Calculated properties

Crystal	Symmetry	System	Functional	Remark	Result
GdV₂O₄	I4₁/amd, #141	-	HSE06	-	formation energy from the elements -2.95 eV per atom
(331) Nb₃Ni₃C surface	Fd-3m, #227	no spin	PBEsol	-	surface energy γ 2.72 J/m²
Cr₂Mn₃Ga	P4/mmm, #123	-	OFR2	-	formation energy from the elements -0.04 eV per atom
Ti₆Fe₅Rh	Cmmm, #65	-	the RPA on formation and cohesion (on r²SCAN's orbitals)	-	RPA atomization energy per atom 4.84 eV per atom
CaRh	Pm-3m	(110) surface	r2SCAN	-	surface energy γ 1.10 J/m²
La₃MnFeS₇	P6₃, #173	-	r2SCAN	-	shear modulus of elasticity 29 GPa; tensile modulus 75 GPa
(10-10) SrGaAsO surface	P6₃mc, #186	-	r2SCAN	-	IP 4.21 eV
B19 MoRh	-	-	r2SCAN	-	average volume per atom 14.5 Å^3/atom
Li₂NiGe₂	I4₁/amd, #141	-	the RPA on the bulk modulus (on r²SCAN's orbitals)	-	B_0 (RPA) 78.7 GPa
BiMg₂InO₆	R3, #146	-	AFQMC on cohesion (with the RPA's size correction)	-	AFQMC atomization energy per atom 4.479 eV per atom; fraction of the cohesive energy due to electron correlation 46 %
Fe₃Co₃Ga₂	Pmmm, #47	-	OFR2	-	average volume per atom 11.4 Å^3/atom
(211) Sc₃In surface	Pm-3m, #221	-	r2SCAN	-	surface energy γ 1.38 J/m²
TiV₂N	P4/nmm, #129	-	r2SCAN	-	maximum local moment m_max 0.92 Bohr magnetons; net magnetization 0.00 T; absolute spin polarisation at the Fermi level 0.00 %; ferromagnetic stabilization energy relative to the lowest competing magnetic order -34 meV per magnetic atom
Ti₃Mn₂In	P3m1, #156	-	r2SCAN	-	magnetic moment per atom 0.16 μB/atom
GdNi7O12	Im-3	-	r2SCAN	the magnetic order is undecided	maximum local moment m_max 6.92 Bohr magnetons; net magnetization 0.00 T; absolute spin polarisation at the Fermi level 91 %; ferromagnetic stabilization energy relative to the lowest competing magnetic order 0.0 meV per magnetic atom
CaCu2S2	P-3m1	-	AFQMC on cohesion (with the RPA's size correction)	-	AFQMC atomization energy per atom 4.082 eV per atom; fraction of the cohesive energy due to electron correlation 41 %
BaMg₄Si₃	P4/mmm, #123	-	r2SCAN	-	magnetic moment per atom 0.00 μB/atom
HfNb₂C₃	P-3m1, #164	-	r2SCAN	-	magnetic moment per atom 0.00 μB/atom
half-Heusler LiMgSb	F-43m	-	the RPA on a reaction (on r²SCAN's orbitals)	-	ΔE_rxn (RPA) for Sb(s) release 1.76 eV per Sb atom
YZr₄N₄	C2/m, #12	-	r2SCAN	-	formation energy from the elements -1.73 eV per atom
spinel ZnCr₂O₄	-	-	HSE06	-	computed band gap 4.60 eV
CsHg₈	I4/mmm, #139	-	r²SCAN, harmonic	-	r2SCAN wavenumber of the lowest Γ-point optical phonon (negative when imaginary) -16 cm⁻¹; largest vibrational wavenumber at the Brillouin-zone centre (r2SCAN, LO shift omitted) 70 cm⁻¹; r2SCAN minimum phonon frequency ω_min over cell-doubling modes (< 0 if imaginary) -15 cm⁻¹; largest-magnitude imaginary frequency in the r2SCAN phonon spectrum (shown as negative, 0 if none) -16 cm⁻¹; maximum phonon frequency (r2SCAN) 74 cm⁻¹
BaBi2O6	P-31m	-	AFQMC on cohesion (with the RPA's size correction)	-	AFQMC atomization energy per atom 4.07 eV per atom; fraction of the cohesive energy due to electron correlation 61.3 %
Mg₂ZnS₃	Cc, #9	-	r²SCAN+rVV10	-	magnetic moment per atom 0.00 μB/atom
In₂TeS₂	Cc, #9	light: lamp, lifetime: 1, gap: HSE06, bands: semilocal	a photovoltaic cell's simulation (drift-diffusion, with HSE06's gap and AMSET on r²SCAN's bands)	-	PCE under the lamp 1.73 %; open-circuit voltage under lamp illumination 0.12 V; short-circuit responsivity under the lamp spectrum 364 mA/W; FF (lamp illumination) 41 %
(31-2) Y₃Zr₂N₄ surface	C2/m, #12	-	r2SCAN	-	surface energy γ 1.26 J/m²
C15 ZrMo2	Fd-3m	(331) surface	r2SCAN	-	surface energy γ 2.87 J/m²
Sr₂MgH₆	P-3m1, #164	-	r²SCAN+rVV10	-	incompressibility 48 GPa
Ba₂Bi₂O₅	P2₁/c, #14	-	derived from G0W0 from HSE06	-	ΔE_g (G₀W₀ − HSE06) 0.66 eV
Fe₄Ti₂O₉	P1, #1	-	r²SCAN+U	-	incompressibility 191 GPa
(01-12) ZnSnF₆ surface	R-3, #148	-	r²SCAN+rVV10	-	surface energy γ 0.54 J/m²
(10-10) Ba₃Bi₂TeO₉ surface	P-3c1, #165	-	r2SCAN	-	surface energy γ 0.74 J/m²